Calculations on ScHf2Al2 in P4/mbm with DFT (r2SCAN) yield a width of the photon-energy range with hyperbolic dispersion of 0.00 eV and an average imaginary part of the interband relative permittivity (800–2500 nm) of 28.